First-principles data

DFT (PBE) run on Cl7Mn2Rb3 (space group I4/mmm, #139) finished: highest spin moment of any atom = 4.365 μB; vs measured: ordered moment = 4.3 μB (Sr3Ti2O7 type, for Mn, along c, precipitated from solution, neutron diffraction)
DFT (PBE) run on O4TiV (space group Cmmm, #65), (010) slab, 6.6 Å thick film finished: highest spin moment of any atom = 1.003 μB
TPSS run on NiO (space group R-3m, #166) finished: highest spin moment of any atom = 1.409 μB; vs measured: ordered moment = 2 μB (rhombohedral, for Ni, neutron diffraction)
r2SCAN meta-GGA run on CoLi2O4Ti (space group C2/m, #12) finished: highest spin moment of any atom = 2.554 μB
DFT (PBE) run on Zn2Mn3O8 (space group P63mc) finished: highest spin moment of any atom = 2.765 μB
DFT-LDA run on Cl6CoCr, 2D slab finished: highest spin moment of any atom = 2.590 μB
PBE+D3(BJ) run on Br6IrTi (space group C2, #5) finished: highest spin moment of any atom = 0.858 μB
r²SCAN+rVV10 run on Cl6FeTi (space group R3, #146) finished: highest spin moment of any atom = 3.673 μB